Fe2Ir5Ni2, (001) film, about 11 Å thick (on the ordered crystal's own axes) by PBEsol+DMFT (remark: not the ground state) → calculated VBM–CBM gap 0.00 eV
AlAsO<sub>4</sub> [#65], (100) slab, 9.0 Å thick layer by r2SCAN → calculated VBM–CBM gap 0.00 eV